Calculated properties

Task: estimate the PBEsol result for the band of the symmetric C-H stretch of CH2 bonded to C and Si (mixed with the C-H stretch of CH2 bonded to two C; one mode per cell) at the reacting site after the step Si-H* + Si(nPr)(OMe)3 → Si-Si(nPr)(OMe)2* + MeOH on H–Si(100)(2×1) with one Si–H bond per dimer atom (1.2 nm² surface cell) (remark: not checked against measurements; the product may have lower forms).
Answer: IR band intensity per simulation cell (electric field along the surface normal) 5.5 km/mol